Cu at the fcc Ir Σ5 (210)[001] symmetric tilt GB, solute swapped for an Ir atom 3.7 Å from the plane of the boundary, one per 0.83 nm² of boundary area by DFT (r2SCAN) (remark: this method missed its lab check) -> dopant or impurity segregation energy, bulk Ir substitutional site as zero (negative if trapped) -0.21 eV